Simulation summary

At the HSE06-D3(BJ)//r2SCAN+rVV10 level, the etch step (*Si)3Si(CH3) + H2O(g) → (*Si)2Si(CH3)(OH) + *SiH (H2O breaking the Si-Si back bond) on Si(111) surface with each topmost Si atom bonded to one H atom (1.15 nm² cell) (remark: its k-points omit Γ, so the gap may be too wide) shows a calculated initial thin-slab band gap including surface states of 1.85 eV, a pre-reaction highest occupied energy level of the slab with respect to vacuum of -5.12 eV, a slab conduction band minimum (CBM) including surface states, relative to vacuum, before reaction of -3.27 eV, a calculated electronic band gap of the thin slab in the transition structure, with surface states included of 1.53 eV and a calculated energy gap E_g of the thin slab with its surface states after reaction, before product desorption of 1.92 eV.
According to HSE06-D3(BJ)//r2SCAN+rVV10, the reaction O-Si(NCO)3* + H2O → O-Si(NCO)2(OH)* + HNCO (co-reactant's ligand exchange; following O-H* + Si(NCO)4 → O-Si(NCO)3* + HNCO; the grafted Si is bonded to one O of the surface) on a-SiO₂ slab with a surface OH concentration of 4.1 per nm² (1.45 nm² cell) (remark: one patch of a glass that a learned potential made) has a calculated band gap of the thin slab before the reaction step (surface states included) of 7.03 eV, a vacuum-aligned highest occupied eigenvalue of the initial slab of -8.86 eV, a lowest unoccupied orbital energy of the unreacted slab on the vacuum scale of -1.83 eV, a calculated thin-slab band gap with surface states for the activated complex of 6.39 eV, a calculated final-state band gap E_g of the thin slab (with surface states, without any gas-phase product) of 7.37 eV and a vacuum-aligned highest occupied eigenvalue of the slab in the final state without any gas-phase product of -8.93 eV.
At the HSE06-D3(BJ)//r2SCAN+rVV10 level, the etch step (*Ge)2(*GeF)GeF + H(g) → (*Ge)2GeHF + *GeF• (H• breaking the Ge-Ge dimer bond) on (100) germanium with a 2×1 dimer reconstruction and every dimer atom singly F-terminated (1.28 nm² cell) (remark: its k-points omit Γ, so the gap may be too wide) shows a calculated initial thin-slab band gap including surface states of 1.74 eV, a pre-reaction highest occupied energy level of the slab with respect to vacuum of -7.59 eV, a slab conduction band minimum (CBM) including surface states, relative to vacuum, before reaction of -5.85 eV and a calculated energy gap E_g of the thin slab with its surface states after reaction, before product desorption of 1.09 eV.